First-principles data

| Crystal | System | Functional | Remark | Molecular adsorption energy (negative if bound) [eV] |
|---|---|---|---|---|
| a-SiO2 slab with 4.1 surface OH per nm² | (cyclopentadienyl)tris(dimethylamido)hafnium adsorbed on a full inhibitor layer of 1,2,4-triazole (bound by triazole + OH* → C2H2N3* + H2O; 3.4 per nm²), less one molecule per cell,, supercell area of 1.45 nm² | optB88-vdW//r2SCAN+rVV10 | not checked against measurements; one patch of a glass that a learned potential made; the slab has a lower form | -1.18 |